crystal; symmetry; case; functional; typical nearest-neighbour W–W separation [angstrom]; typical interatomic distance from tungsten to the closest aluminum atom [angstrom]; typical interatomic distance from tungsten to the closest ruthenium atom [angstrom]; typical nearest-neighbour Al–Al separation [angstrom]; typical interatomic distance from aluminum to the closest ruthenium atom [angstrom]; typical nearest-neighbour Ru–Ru separation [angstrom]
AlRu; Pm-3m, no. 221; randomly distributed substitutional W on Al sites, 24% of Al sites, equivalent to 11.8 per 100 total lattice sites; DFT-PBEsol; 3.10; 2.95; 2.53; 2.95; 2.57; 2.98